Computed values

compound & symmetry & theory & result \\
\hline
trigonal Al₂B₂NP₃ & P3m1 & PET-OMat-S (machine-learned potential) & second-order elastic constant C44 63.77 GPa; highest phonon frequency at q = 0 for the cell used in the calculation 846.6 cm⁻¹ \\
InAlSb2 & P-4m2 & PBEsol & second-order elastic constant C44 31.48 GPa; νH 0.284; aggregate compressional wave velocity VP 4.013 km/s; transverse elastic wave velocity in the polycrystal 2.205 km/s; ΘD (elastic) 230.9 K \\
trigonal As₃GaIn₅N₃ & P31m & MACE-MPA-0 (machine-learned potential) & second-order elastic constant C44 19.53 GPa; νH 0.364; Vickers hardness (empirical model) 3.299 GPa \\
rhombohedral AlGaInO₆Sc & R3 & MACE-MPA-0 (machine-learned potential) & second-order elastic constant C44 79.35 GPa; highest phonon frequency at q = 0 for the cell used in the calculation 646.0 cm⁻¹; mixing enthalpy with respect to R3 ScGaAl₂O₆ and R3 ScGaIn₂O₆ 31.67 meV/atom; νH 0.303; aggregate compressional wave velocity VP 7.442 km/s; transverse elastic wave velocity in the polycrystal 3.959 km/s \\
hexagonal CoCu & P6̄m2 & PET-OMat-S (machine-learned potential) & second-order elastic constant C44 48.78 GPa \\
trigonal Al₂CaPbSi & P3m1 & PET-OMat-S (machine-learned potential) & second-order elastic constant C44 1.61 GPa \\
trigonal AsGaIn₂Sb₂ & P3m1 & MACE-MPA-0 (machine-learned potential) & second-order elastic constant C44 17.32 GPa; νH 0.308; Vickers hardness (empirical model) 3.068 GPa \\
NbSi6C7 & R3m & MACE-MPA-0 (machine-learned potential) & second-order elastic constant C44 109.7 GPa; νH 0.242 \\
InAl4Sb5 & R3m & PET-OMat-S (machine-learned potential) & second-order elastic constant C44 22.26 GPa; νH 0.266; Vickers hardness (empirical model) 3.771 GPa; aggregate compressional wave velocity VP 4.222 km/s; transverse elastic wave velocity in the polycrystal 2.384 km/s; ΘD (elastic) 250.2 K \\
hexagonal Co₅Cu & P6̄2m & EAM (force field) & second-order elastic constant C44 61.50 GPa; νH 0.336 \\
trigonal Ge₉Si₄Sn₃ & P3m1 & GFN1-xTB (tight binding) & second-order elastic constant C44 22.69 GPa \\
trigonal Al₃GaIn₄P₈ & P3m1 & MACE-MPA-0 (machine-learned potential) & second-order elastic constant C44 32.68 GPa; highest phonon frequency at q = 0 for the cell used in the calculation 389.1 cm⁻¹; mixing enthalpy with respect to P3m1 InGaP₂ and P3m1 InAlP₂ 0.533 meV/atom; νH 0.300; Vickers hardness (empirical model) 5.467 GPa; aggregate compressional wave velocity VP 5.791 km/s \\